DFT results

* reaction intermediate for cleavage of the Ga–P bond in Ga(OH)₂(H₂O)-PH₂ (GaP cluster model) by HF in aqueous solution, 3 further explicit waters, etchant at 1 mol/L, direct path with no adduct; at this point: with the bond whole and no new group other than water on the metal: ωB97M-V/SMD//B3LYP-D4 Ga-P Wiberg bond order (bond to the leaving group) 0.47, intrinsic atomic orbital charge on the central Ga 1.22 e, intrinsic atomic orbital charge on the leaving P 0.24 e